First-principles data

Formula & Symmetry & System & Theory & Remark & Result & observed \\
\hline
SrAg3Al2 & P6/mmm, hexagonal & Pd substituting for Ag (Pd_{Ag}), 1 out of 18 & PET-OMAD-S (machine-learned potential) & - & substitutional energy -1.05 eV & - \\
SrV2O6 & C2/c, monoclinic & - & PET-OMat-S (machine-learned potential) & - & K_0 29 GPa & - \\
InGaBi2 & C2/m & (110) surface, 12.8 Å film & GGA-PBEsol & - & E_vac − E_F 4.06 eV & - \\
Cu3Pt2Ag4 & Fmm2, orthorhombic & - & MACE-MPA-0 (machine-learned potential) & - & average volume per atom 15.6 Å³/atom & - \\
Sr3VSi2O8 & P-3m1, trigonal & neutral vanadium antisite on the Si site, 42-atom host supercell & HSE & doubtful & calculated widest band gap in the vicinity of the Fermi level 1.801 eV & - \\
CaCo4As2 & - & (100)-cut slab, about 14 Å thick, orientation given in the ordered crystal's axes, with bismuth in place of the outermost arsenic & HSE & - & density of states within about 0.2 eV of the Fermi energy 0.207 states/eV per atom; spin polarisation in the vicinity of the Fermi level -5.80 %; largest atomic spin magnetic moment 1.966 μB & - \\
Cd2HgZn3S6 & Pm, monoclinic & neutral native Hg interstitial (Hg_{i}), 24-atom supercell, referenced to the pure elements & LDA & doubtful: it includes the strain energy of another functional's geometry & formation enthalpy 2.09 eV & - \\
Tl4PbTe3 & I4/mcm & Sb substituting for Te (10-fold site), 16.7% Sb & r2SCANh & doubtful & total magnetic moment per cell 0.500 μB; largest atomic spin magnetic moment 0.211 μB & - \\
RbCuCl3(100) surface & I4/mmm, tetragonal & slab thickness = 6.8 Å & LDA & - & CBM depth below vacuum 6.13 eV & - \\
Na2ScO6I & R-3 & - & GGA-PBEsol & - & electron effective mass 0.73 m_e & - \\
Rh3Pt(0001) surface & P6_3/mmc, hexagonal & slab thickness = 4.4 Å & LDA & doubtful: it includes the strain energy of another functional's geometry & surface energy σ 2.31 J/m² & - \\
La2Ta2O5Se2 & I4/mmm & (101) surface, 4.0 Å film & HSE & - & density of states within about 0.2 eV of the Fermi energy 0.526 states/eV per atom & - \\
CoCu2Al4 & C2/m & Ag substituting for Cu, 1 in 10 & r²SCAN & - & substitutional energy 0.52 eV & - \\
Ni2SiO4 & Fd-3m & Pt substituting for Ni, 1 in 8 & BEEF-vdW & - & total magnetic moment per cell 14 μB; largest atomic spin magnetic moment 1.585 μB & - \\
YAu2Al2 & I4/mmm, tetragonal & neutral interstitial O (O_{i}), 25-atom host supercell & r²SCAN & - & density of states within about 0.4 eV of the Fermi energy 0.418 states/eV per atom & - \\
SrRuGa(101) surface & P4/nmm, tetragonal & slab thickness = 11.3 Å & optB88-vdW & - & density of states within about 0.2 eV of the Fermi energy 0.576 states/eV per atom & - \\
Ca2PdH4 & I4/mmm, tetragonal & - & GGA-PBEsol & - & K_0 53 GPa & - \\
SrHfO3 & Cmcm, orthorhombic & Sc substituting for Sr (Sc_{Sr}) (8-fold site), 1 out of 8 & r²SCAN & - & calculated widest band gap in the vicinity of the Fermi level 4.165 eV; calculated E_LUMO − E_HOMO 0.267 eV & undoped SrHfO3 (cubic perovskite, Pm-3m): band gap = 6.1 eV \\
ZrNbCo4 & F-43m, cubic & neutral Co vacancy (V_{Co}), 24-atom supercell, referenced to the pure elements & TM & doubtful: it includes the strain energy of another functional's geometry & formation enthalpy 2.62 eV & - \\
CsFeMo2O8 & P-3, trigonal & neutral Fe antisite on the Mo site (Fe_{Mo}), 36-atom host supercell & PBEsol+DMFT & not the ground state & largest persistent d-electron local moment in the paramagnet 4.590 μB; largest instantaneous d-shell magnetic moment 4.634 μB & - \\
Hf3MnN & Cmcm, orthorhombic & - & GGA-PBEsol & - & heat of formation -0.84 eV per atom & - \\
BaPdCuSb2(100) surface & P4/nmm, tetragonal & slab thickness = 9.3 Å & GGA-PBEsol & - & density of states within about 0.2 eV of the Fermi energy 0.431 states/eV per atom & - \\
La3Pt4Zn4 & C2/m, monoclinic & Ni substituting for Zn (Ni_{Zn}), 1 out of 12 & r²SCAN & - & cell length a 8.521 angstrom; unit cell dimension b 14.42 angstrom; lattice parameter c 4.153 angstrom; ⟨d_NN⟩ (dopant site, 10-fold coordination) 2.859 angstrom; ΔV_atom/V_atom -0.787 % & - \\
TaNbO5 & Pmc2_1, orthorhombic & - & GGA-PBEsol & - & ε_s 15.4 & - \\